Calculated properties

Task: estimate the PBEsol+D3(BJ) result for a free-standing 2D crystal of SnSe2 (R-3m, No. 166) (3-layer slab).
Answer: conduction band minimum below the vacuum level 5.31 eV
Experiment gives SnSe2 (P-3m1) an electron affinity of 5.18 eV (n-type).

Task: estimate the optB86b-vdW result for a (100) slab of GaIn2As2Sb (I-4m2, No. 119) (10.7-Å-thick slab).
Answer: conduction band minimum below the vacuum level 4.36 eV

Q: What does vdW-DF2 give for the (100) surface of Ga2BN3 (Imm2) (8.8 Å film)?
A: The conduction band minimum below the vacuum level is 3.80 eV.

Task: estimate the vdW-DF-cx result for a free-standing 2D crystal of HfSSe (C2/m, No. 12) (3-layer slab).
Answer: conduction band minimum below the vacuum level 5.25 eV

Task: estimate the GGA-PBEsol result for the (110) surface of HoVO4 (I41/amd) (10.0 Å film).
Answer: conduction band minimum below the vacuum level 6.07 eV

Q: What does HISS give for a (001) slab of LaSbO4 (C2/c, No. 15) (8.2-Å-thick slab)?
A: The conduction band minimum below the vacuum level is 2.78 eV.

Q: What does BEEF-vdW give for a (001) slab of clinopyroxene ScNaGe2O6 (10.7-Å-thick slab)?
A: The conduction band minimum below the vacuum level is 4.25 eV.

Task: estimate the vdW-DF3-opt1 result for a (110) slab of La2STe2 (Cmc21, No. 36) (8.7-Å-thick slab).
Answer: conduction band minimum below the vacuum level 3.95 eV